Computed values

amorphous InGaZnO₄ generated with a cooling rate of 3 K/ps, Ga atom (bonded to 4 O; 2.94 Å from the defect) at an O vacancy holding two H (charge +2; as one H on metal and a hydroxyl; the missing O was bonded to 1 In, 1 Ga and 1 Zn; nearest metals In at 2.0 Å, Ga at 2.0 Å, Zn at 2.5 Å, Zn at 2.9 Å and Ga at 2.9 Å); DFT-r2SCAN (remark: not checked against measurements; a learned potential made the glass; without the cell's charged background, about 0.2 eV higher per unit of positive charge; with the core hole its sign may differ); initial-state Ga 1s binding energy relative to the average for gallium in the defect-free film 0.35 eV; Ga 1s binding energy shift without final-state effects, relative to the same atom in the absence of the defect 0.08 eV